Simulation summary

H$_3$O⁺-mediated Zr–O bond hydrolysis in Zr(OH)$_3$–OZr(OH)$_3$ (ZrO$_2$ cluster model) in aqueous solution, with 3 extra water molecules treated explicitly, 1 mol L⁻¹ etchant, via hydrolysis by ωB97M-V/SMD//B3LYP-D4 (remark: this method missed its lab check; the change with temperature is unreliable; the metal has fewer neighbors than in many solids, so may react far more easily than its film; the metal may hold too few waters; ωB97M-V's barriers on metals are below measured ones; forms with a further bridge, which can be much lower, were left out) -> base-10 logarithm of the per-bond Eyring rate in s⁻¹ at 80 °C and an etchant concentration of 1 mol L⁻¹ 4.8, base-10 logarithm of the per-bond Eyring rate in s⁻¹ at 160 °C and an etchant concentration of 1 mol L⁻¹ 6.1
splitting of the Si–Cl bond in Si(SiH$_3$)$_3$–Cl (a cluster mimicking Si after halogen-based etching) on reaction with HF under aqueous conditions, no added explicit water, 1 mol L⁻¹ etchant, direct reaction path bypassing any adduct by ωB97M-V/C-PCM//B3LYP-D4 (remark: this method missed its lab check; the change with temperature is unreliable) -> base-10 logarithm of the per-bond Eyring rate in s⁻¹ at 80 °C and an etchant concentration of 1 mol L⁻¹ -10.5
aqueous Ga–P oxidation reaction between H$_2$O$_2$ and the Ga(OH)$_2$(H$_2$O)–PH$_2$ molecular cluster model of GaP, 3 extra explicit H2O, [etchant] = 1 M, multistep oxidation pathway by PBE0-D3(BJ)/SMD//B3LYP-D4 (remark: this method missed its lab check; the change with temperature is unreliable; the metal has fewer neighbors than in many solids, so may react far more easily than its film; the metal may hold too few waters; ωB97M-V's barriers on metals are below measured ones) -> base-10 logarithm of the per-bond Eyring rate in s⁻¹ at 80 °C and an etchant concentration of 1 mol L⁻¹ -1.4
the aqueous cleavage of the Si-N bond of SiF3-NHSiH3 (a cluster model of silicon nitride) by HF, no further explicit waters, etchant at 1 mol/L, associative path by r2SCAN-D4/SMD//B3LYP-D4 (remark: this method missed its lab check; the change with temperature is unreliable; ωB97M-V's Si-N barriers are far below those from measured etch rates) -> base-10 logarithm of the per-bond Eyring rate in s⁻¹ at 80 °C and an etchant concentration of 1 mol L⁻¹ 1.4
the aqueous oxidation of the Si-Ge bond of SiH(OH)2-GeH3 (a cluster model of SiGe) by ClO⁻, 3 further explicit waters, etchant at 1 mol/L, multistep oxidation by r2SCAN-D4/SMD//B3LYP-D4 (remark: this method missed its lab check; the change with temperature is unreliable; only the oxidant's O transfer was searched, and its Cl transfer may be much faster; ωB97M-V's barriers for Ge and SiGe are far above those from measured etch rates) -> base-10 logarithm of the per-bond Eyring rate in s⁻¹ at 80 °C and an etchant concentration of 1 mol L⁻¹ 6.9
aqueous scission of the Si-Si bond in SiH$_2$-Si by HF together with H$_3$O⁺ on the edge of a 10-atom silicon cage terminated with H, a cluster model of Si (100), 3 additional explicit water molecules, 1 M preassociated etchant, direct pathway without adduct formation by ωB97M-V/C-PCM//B3LYP-D4 (remark: this method missed its lab check; the change with temperature is unreliable) -> log10 of the reaction rate per bond in 1/s from the Eyring equation at 80 °C with the preassociated etchant complex at 1 M -11.0
aqueous oxidation of the Ge-H bond of Ge(GeH3)3-H (a cluster model of germanium) by H2O2 with F⁻, 3 additional explicit water molecules, 1 M preassociated etchant, single-step oxidation by ωB97M-V/C-PCM//B3LYP-D4 (remark: this method missed its lab check; the change with temperature is unreliable; B3LYP-D4 and ωB97M-V disagree, so the saddle may be misplaced; probably too high, as this functional overestimates saddles with a long O-O bond; ωB97M-V's barriers for Ge and SiGe are far above those from measured etch rates) -> log10 of the reaction rate per bond in 1/s from the Eyring equation at 80 °C with the preassociated etchant complex at 1 M -12.9
wet-etch step in which aqueous OH⁻ with N(CH$_3$)$_4$⁺ cleaves the Ge-Ge bond of GeH(GeH$_3$)(OH)-GeH$_3$ (cluster model of Ge), 3 additional explicit water molecules, 1 M preassociated etchant, associative pathway by LC-ωPBE-D3(BJ)/SMD//B3LYP-D4 (remark: this method missed its lab check; the change with temperature is unreliable; ωB97M-V's barriers for Ge and SiGe are far above those from measured etch rates) -> log10 of the reaction rate per bond in 1/s from the Eyring equation at 80 °C with the preassociated etchant complex at 1 M 0.3
cleavage of the Si-N bond in Si(NH$_2$)(OH)$_2$-NH$_2$ (Si3N4 cluster model) by aqueous HF in the presence of HCl, 3 additional explicit water molecules, 1 M preassociated etchant, associative pathway by DLPNO-CCSD(T)/CBS//B3LYP-D4 plus ωB97M-V/SMD solvation (remark: this method missed its lab check; the change with temperature is unreliable; ωB97M-V's Si-N barriers are far below those from measured etch rates) -> log10 of the reaction rate per bond in 1/s from the Eyring equation at 80 °C with the preassociated etchant complex at 1 M 6.7
hydrolytic cleavage in water of the silicon–bromine bond on a halogen-etched silicon surface modeled as a Si(SiH$_3$)$_3$–Br cluster, 1 further explicit water, in pure water, associative path by r2SCAN-D4/SMD//B3LYP-D4 (remark: this method missed its lab check; the change with temperature is unreliable; rough, as its top isn't a saddle) -> log10 of the per-bond transition state theory rate in s⁻¹ at 80 °C in pure H2O 2.2, log10 of the per-bond transition state theory rate in s⁻¹ at 160 °C in pure H2O 2.9
Si-N cleavage reaction in the SiN_x wet etch by aqueous H$_3$PO$_4$ (model cluster Si(OH)$_3$-NHSi(NH$_2$)$_3$), 1 M etchant, 3 more waters treated explicitly, associative channel by LC-ωPBE-D3(BJ)/SMD//B3LYP-D4 (remark: this method missed its lab check; the change with temperature is unreliable; ωB97M-V's Si-N barriers are far below those from measured etch rates) -> base-10 logarithm of the per-bond Eyring rate in s⁻¹ at 80 °C and an etchant concentration of 1 mol L⁻¹ 5.3, base-10 logarithm of the per-bond Eyring rate in s⁻¹ at 160 °C and an etchant concentration of 1 mol L⁻¹ 5.9
SiH$_2$(OH)-SnH$_3$ + HO$_2$⁻ reaction in aqueous solution (Si–Sn bond oxidation, SiGeSn cluster model), 3 extra explicit H2O, [etchant] = 1 M, multistep oxidation pathway by ωB97M-V/C-PCM//B3LYP-D4 (remark: this method missed its lab check; the change with temperature is unreliable) -> base-10 logarithm of the per-bond Eyring rate in s⁻¹ at 80 °C and an etchant concentration of 1 mol L⁻¹ 8.0
wet-etch step in which aqueous F⁻ breaks the Sn-N bond of SnF$_3$-NHSn(OH)$_3$ (a surface cluster model of surface-oxidized tin nitride), 1 M etchant, 3 more waters treated explicitly, bond from the metal to the incoming group forms first by PBE0-D3(BJ)/SMD//B3LYP-D4 (remark: this method missed its lab check; the change with temperature is unreliable; a lower path may exist; the metal has fewer neighbors than in many solids, so may react far more easily than its film; the metal may hold too few waters; ωB97M-V's barriers on metals are below measured ones; forms with a further bridge, which can be much lower, were left out) -> base-10 logarithm of the per-bond Eyring rate in s⁻¹ at 80 °C and an etchant concentration of 1 mol L⁻¹ -3.6
reaction of HBr with Cd(OH)(H$_2$O)$_2$–TeH (model compound for CdTe) that cleaves the Cd–Te linkage in aqueous solution, pathway with the new ligand coordinating to the metal first, 3 additional explicit waters, preformed etchant complex at 1 mol/L by r2SCAN-D4/SMD//B3LYP-D4 (remark: this method missed its lab check; the change with temperature is unreliable; the metal has fewer neighbors than in many solids, so may react far more easily than its film; the metal may hold too few waters; ωB97M-V's barriers on metals are below measured ones) -> log10 of the reaction rate per bond in 1/s from the Eyring equation at 80 °C with the preassociated etchant complex at 1 M 5.1
Si–N bond cleavage by aqueous HF$_2$⁻ in the silicon nitride cluster model SiF$_3$-N(SiH$_3$)$_2$, 1 additional explicit water molecule(s), etchant 1 mol/L, associative pathway by LC-ωPBE-D3(BJ)/SMD//B3LYP-D4 (remark: this method missed its lab check; the change with temperature is unreliable; with so few waters the barrier may be far off; ωB97M-V's Si-N barriers are far below those from measured etch rates) -> base-10 logarithm of the per-bond Eyring rate in s⁻¹ at 80 °C and an etchant concentration of 1 mol L⁻¹ 5.4
the aqueous cleavage of the Y-O bond of Y(OH)2(H2O)-OSi(OH)3 (a cluster model of a silicate of Y) by HF with H3O⁺, 3 further explicit waters, etchant at 1 mol/L, its parts already together, a path on which the metal first binds the new group by ωB97M-V/C-PCM//B3LYP-D4 (remark: this method missed its lab check; the change with temperature is unreliable; the metal has fewer neighbors than in many solids, so may react far more easily than its film; the metal may hold too few waters; ωB97M-V's barriers on metals are below measured ones; forms with a further bridge, which can be much lower, were left out) -> log10 of the reaction rate per bond in 1/s from the Eyring equation at 80 °C with the preassociated etchant complex at 1 M 6.5
the aqueous oxidation of the Ge-Si bond of GeH2(OH)-SiH3 (a cluster model of SiGe) by peracetic acid with HF, 3 further explicit waters, etchant at 1 mol/L, its parts already together, multistep oxidation by r2SCAN-D4/SMD//B3LYP-D4 (remark: this method missed its lab check; the change with temperature is unreliable; ωB97M-V's barriers for Ge and SiGe are far above those from measured etch rates) -> log10 of the reaction rate per bond in 1/s from the Eyring equation at 80 °C with the preassociated etchant complex at 1 M -0.9
the aqueous cleavage of the Ti-O bond of Ti(OH)F2-OTi(OH)3 (a cluster model of TiO2) by HF, 3 further explicit waters, etchant at 1 mol/L, a path on which the metal first binds the new group by r2SCAN-D4/SMD//B3LYP-D4 (remark: this method missed its lab check; the change with temperature is unreliable; rough, as its top isn't a saddle; the metal has fewer neighbors than in many solids, so may react far more easily than its film; the metal may hold too few waters; ωB97M-V's barriers on metals are below measured ones; forms with a further bridge, which can be much lower, were left out) -> base-10 logarithm of the per-bond Eyring rate in s⁻¹ at 80 °C and an etchant concentration of 1 mol L⁻¹ 1.9
the aqueous cleavage of the Si-O bond of SiH(GeH3)2-OH (a cluster model of SiGe) by water (helped by H3PO4), 3 further explicit waters, etchant at 1 mol/L, associative path by LC-ωPBE-D3(BJ)/SMD//B3LYP-D4 (remark: this method missed its lab check; the change with temperature is unreliable) -> base-10 logarithm of the per-bond Eyring rate in s⁻¹ at 80 °C and an etchant concentration of 1 mol L⁻¹ 1.9, base-10 logarithm of the per-bond Eyring rate in s⁻¹ at 160 °C and an etchant concentration of 1 mol L⁻¹ 2.1
aqueous cleavage of the Si-O bond of SiH(SiH3)2-OH (a cluster model of silicon) by F⁻, 1 M etchant, 3 more waters treated explicitly, associative channel by PBE0-D3(BJ)/SMD//B3LYP-D4 (remark: this method missed its lab check; the change with temperature is unreliable; rough, as its top isn't a saddle) -> base-10 logarithm of the per-bond Eyring rate in s⁻¹ at 80 °C and an etchant concentration of 1 mol L⁻¹ -2.0
aqueous Sn-O scission with HF$_2$⁻ as the etching species (Sn(OH)$_3$-OSn(OH)$_3$ cluster for SnO$_2$), without additional explicit water molecules, etchant 1 mol L⁻¹, route in which the metal binds the incoming group first by LC-ωPBE-D3(BJ)/SMD//B3LYP-D4 (remark: this method missed its lab check; the change with temperature is unreliable; the metal has fewer neighbors than in many solids, so may react far more easily than its film; the metal may hold too few waters; with so few waters the barrier may be far off; ωB97M-V's barriers on metals are below measured ones; forms with a further bridge, which can be much lower, were left out) -> base-10 logarithm of the per-bond Eyring rate in s⁻¹ at 80 °C and an etchant concentration of 1 mol L⁻¹ 5.5
aqueous-phase reaction Ga(OH)$_2$(H$_2$O)-NHGa(OH)$_2$(H$_2$O) + H2C2O4 breaking the Ga-N bond (cluster model of GaN), 1 M etchant, 3 more waters treated explicitly, bond from the metal to the incoming group forms first by LC-ωPBE-D3(BJ)/SMD//B3LYP-D4 (remark: this method missed its lab check; the change with temperature is unreliable; rough, as its top isn't a saddle; the metal has fewer neighbors than in many solids, so may react far more easily than its film; the metal may hold too few waters; ωB97M-V's barriers on metals are below measured ones; forms with a further bridge, which can be much lower, were left out) -> base-10 logarithm of the per-bond Eyring rate in s⁻¹ at 80 °C and an etchant concentration of 1 mol L⁻¹ 1.1
attack of OH⁻ in water that breaks the Si-Si bond of Si(OSiH$_3$)(SiH$_3$)$_2$-SiH$_3$ (a model cluster for native-oxide-covered silicon), 1 M etchant, 3 more waters treated explicitly, associative channel by ωB97M-V/C-PCM//B3LYP-D4 (remark: this method missed its lab check; the change with temperature is unreliable) -> base-10 logarithm of the per-bond Eyring rate in s⁻¹ at 80 °C and an etchant concentration of 1 mol L⁻¹ 6.7
acid hydrolysis reaction of SiF$_3$-OAl(OH)$_2$(H$_2$O) with H$_3$O⁺ (aqueous Si–O cleavage, Al silicate cluster model), 1 M etchant, 3 more waters treated explicitly, associative channel by PBE0-D3(BJ)/SMD//B3LYP-D4 (remark: this method missed its lab check; the change with temperature is unreliable; the metal has fewer neighbors than in many solids, so may react far more easily than its film; the metal may hold too few waters; forms with a further bridge, which can be much lower, were left out) -> base-10 logarithm of the per-bond Eyring rate in s⁻¹ at 80 °C and an etchant concentration of 1 mol L⁻¹ 6.4, base-10 logarithm of the per-bond Eyring rate in s⁻¹ at 160 °C and an etchant concentration of 1 mol L⁻¹ 6.4
Si–N bond cleavage by aqueous OH⁻ in the silicon nitride cluster model Si(NH$_2$)$_2$(OH)-NHSiH$_3$, 1 M etchant, 6 more waters treated explicitly, associative channel by LC-ωPBE-D3(BJ)/SMD//B3LYP-D4 (remark: this method missed its lab check; the change with temperature is unreliable; ωB97M-V's Si-N barriers are far below those from measured etch rates) -> base-10 logarithm of the per-bond Eyring rate in s⁻¹ at 80 °C and an etchant concentration of 1 mol L⁻¹ 3.4
aqueous Si-O scission with OH⁻ as the etching species (Si(OSiH$_3$)(OH)$_2$-OSiH$_3$ cluster for SiO$_2$), 1 M etchant, 2 more waters treated explicitly, associative channel by LC-ωPBE-D3(BJ)/SMD//B3LYP-D4 (remark: this method missed its lab check; the change with temperature is unreliable) -> base-10 logarithm of the per-bond Eyring rate in s⁻¹ at 80 °C and an etchant concentration of 1 mol L⁻¹ 4.1
aqueous oxidation of the Si-Sb bond of SiH2(OH)-SbH2 (a cluster model of antimony-doped silicon) by H2O2 with NH3, 3 more explicit waters, c(etchant) = 1 mol/L, etchant preassembled, oxidation in multiple steps by PBE0-D3(BJ)/SMD//B3LYP-D4 (remark: this method missed its lab check; the change with temperature is unreliable) -> log10 of the reaction rate per bond in 1/s from the Eyring equation at 80 °C with the preassociated etchant complex at 1 M 3.7
cleavage of the Al–O bond by H₃PO₄ in water for the AlCl₂(H₂O)-OAl(OH)₂(H₂O) cluster model of Al₂O₃, 3 additional explicit water molecules, 1 M etchant, pathway in which the metal first binds the incoming group by PBE0-D3(BJ)/SMD//B3LYP-D4 (remark: this method missed its lab check; the change with temperature is unreliable; the metal has fewer neighbors than in many solids, so may react far more easily than its film; the metal may hold too few waters; ωB97M-V's barriers on metals are below measured ones; forms with a further bridge, which can be much lower, were left out) -> base-10 logarithm of the per-bond Eyring rate in s⁻¹ at 80 °C and an etchant concentration of 1 mol L⁻¹ 7.4, base-10 logarithm of the per-bond Eyring rate in s⁻¹ at 160 °C and an etchant concentration of 1 mol L⁻¹ 8.3
neutral aqueous hydrolysis of SiF$_3$–OSiH$_3$ (a cluster mimicking SiO$_2$) at the Si–O bond, 6 additional explicit water molecules, pure water, associative mechanism by PBE0-D3(BJ)/SMD//B3LYP-D4 (remark: this method missed its lab check; the change with temperature is unreliable; rough, as its top isn't a saddle) -> log10 of the per-bond transition state theory rate in s⁻¹ at 80 °C in pure H2O 7.6, log10 of the per-bond transition state theory rate in s⁻¹ at 160 °C in pure H2O 7.2
aqueous reaction in which H$_2$O$_2$ combined with NH$_3$ oxidizes the silicon–silicon bond of SiF$_3$-SiH$_3$ (a molecular model of silicon), 3 more explicit waters, c(etchant) = 1 mol/L, etchant preassembled, oxidation in multiple steps by ωB97M-V/C-PCM//B3LYP-D4 (remark: this method missed its lab check; the change with temperature is unreliable; a deeper minimum may come first, from which it would be higher) -> log10 of the reaction rate per bond in 1/s from the Eyring equation at 80 °C with the preassociated etchant complex at 1 M 5.7
H$_3$O⁺-mediated Ga–N bond hydrolysis in GaF$_2$(H$_2$O)–NHGa(OH)$_2$(H$_2$O) (GaN cluster model) in aqueous solution, with 3 extra water molecules treated explicitly, 1 mol L⁻¹ etchant, via hydrolysis by PBE0-D3(BJ)/SMD//B3LYP-D4 (remark: this method missed its lab check; the change with temperature is unreliable; the metal has fewer neighbors than in many solids, so may react far more easily than its film; the metal may hold too few waters; ωB97M-V's barriers on metals are below measured ones; forms with a further bridge, which can be much lower, were left out) -> base-10 logarithm of the per-bond Eyring rate in s⁻¹ at 80 °C and an etchant concentration of 1 mol L⁻¹ 2.5, base-10 logarithm of the per-bond Eyring rate in s⁻¹ at 160 °C and an etchant concentration of 1 mol L⁻¹ 2.3
aqueous reaction in which H$_2$O$_2$ combined with NH$_3$ oxidizes the silicon–silicon bond of SiH(SiH$_3$)(OH)-SiH$_3$ (a molecular model of silicon), 3 more explicit waters, c(etchant) = 1 mol/L, etchant preassembled, oxidation in multiple steps by PBE0-D3(BJ)/SMD//B3LYP-D4 (remark: this method missed its lab check; the change with temperature is unreliable) -> log10 of the reaction rate per bond in 1/s from the Eyring equation at 80 °C with the preassociated etchant complex at 1 M 4.9